{"compound": "ferroelectric orthorhombic zirconium(IV) oxide", "system": "K dopant on a Zr site", "method": "r2SCAN with HSE06 band edges", "full width at half maximum of the emission band at 300 K for electron capture at charge -2 [eV]": 0.76}
{"compound": "double perovskite SFWO", "method": "r2SCAN+U", "net spin moment [μB per atom]": 0.00}
{"compound": "GdCoC", "space_group": "P42/mmc", "system": "(100) surface, ending in half a plane of Gd2C over Co2C", "method": "r2SCAN", "Gd magnetic moment (topmost sites, within atomic spheres) [μ_B]": 6.93, "Co magnetic moment (topmost sites, within atomic spheres) [μ_B]": 1.08}
{"compound": "orthorhombic TiCoP (titanium cobalt phosphide)", "space_group": "Pnma, #62", "system": "(1 0 0)-oriented surface, top layer Ti, then Co", "method": "r2SCAN", "mean tensile surface stress (τ11 + τ22)/2 [N/m]": -1.1}
{"compound": "rutile GeO2", "space_group": "P42/mnm", "system": "vacancy of Ge next to a vacancy of O", "method": "PBE0", "remark": "v_Ge–v_O can rearrange into a lower defect; v_Ge can rearrange into a lower defect", "E_bind for V_Ge′′′ + V_O•• → (V_Ge–V_O)′ (energy cost of separating the pair) [eV]": 4.06}
{"compound": "triclinic calcium magnesium diphosphate", "space_group": "P1̄, #2", "system": "vanadium dopant on a Mg site", "method": "r2SCAN with HSE06 band edges", "remark": "further charges may be stable", "E_ZPL (electron capture, initial charge +1) [eV]": 3.84, "lattice relaxation energy for electron capture by the +1 charge state [eV]": 1.28, "mean phonon energy Eph for capture of an electron by the +1 charge state [meV]": 86, "lower limit of the Huang-Rhys parameter for electron capture at q = +1": 14.9, "classical barrier for electron capture by multiphonon emission at a center of charge +1 [eV]": 1.28, "free-to-bound emission peak (radiative electron capture, initial q = +1) [eV]": 2.56}
{"compound": "(0001) trigonal Rb₃Er(PO₄)₂ surface", "space_group": "P3̄m1, #164", "system": "top layer a half-occupied layer of Rb, then O", "method": "r2SCAN", "shift of the outer Rb atoms toward the vacuum, relative to the slab midplane [angstrom]": -0.36}
{"compound": "C9H5CrNO4", "space_group": "P21/c", "system": "S on O's site, site 4e at 0.45 0.62 0.05, in equilibrium with the phases into which the crystal would decompose", "method": "r2SCAN+rVV10 with HSE06 band edges", "remark": "further charges may be stable; Its formation energy is below zero at every Fermi level, so either the crystal takes up this defect in bulk, or a competing phase that would limit it isn't listed", "formation energy (EF = Eg/2) [eV]": -0.33}
{"compound": "CdSn(As₀.₉P₀.₁)₂", "space_group": "I4̄2d, #122", "system": "random solid solution", "method": "r2SCAN+rVV10", "mixing enthalpy ΔH_mix [meV/atom]": 1.2, "regular solution parameter Ω [eV per shared site]": 0.026, "crystallographic density Dx [g/cc]": 5.58, "departure of the cell volume from Vegard's law (positive if larger) [%]": -0.1}
{"compound": "(0 1 0) orthorhombic tungstia surface", "space_group": "Pbcm, #57", "system": "top layer a half-occupied layer of O, then a half-occupied layer of O and W, from the bulk band edges", "method": "r2SCAN", "electron affinity (EA) [eV]": 6.06, "measured": "WO3 (P21/c): electron affinity = 6.4 eV"}
{"compound": "3C-carborundum", "system": "interstitial Cl diffusion, q=+1", "method": "HSE06", "remark": "this method missed its lab check", "3D migration barrier [eV]": 1.77}
{"compound": "MgHg2S3", "space_group": "Cmc21", "system": "self-trapped electron", "method": "r2SCAN+rVV10", "remark": "no self-trapped carrier was found", "trapping energy [eV]": 0.00}
{"compound": "Mn2FeAl", "space_group": "Imm2", "system": "(011) surface, ending in Mn over Mn and Fe", "method": "r2SCAN", "WF [eV]": 3.66}
{"compound": "orthorhombic SrAl₂Se₄ (strontium aluminum selenide)", "space_group": "Cccm, #66", "system": "N dopant on a Se site, 8l site at (0.24, 0.92, 0)", "method": "r2SCAN+rVV10 with HSE06 band edges", "full width at half maximum of the emission band at 300 K for electron capture at charge 0 [eV]": 0.60}
{"compound": "monoclinic ordered SnTe₀.₅S₁.₅", "space_group": "C2/m, #12", "system": "F dopant on a Te site", "method": "r2SCAN+rVV10 with HSE06 band edges", "remark": "further charges may be stable", "(+1/0) thermodynamic transition level above the valence band edge [eV]": 1.03, "(+1/0) thermodynamic transition level below the conduction band edge [eV]": 0.03}
{"compound": "quadruple perovskite YCu₃Fe₄O₁₂", "space_group": "Im3̄, #204", "method": "r2SCAN+U", "E above hull [meV/atom]": 24, "crystallographic density Dx [g/cc]": 5.78}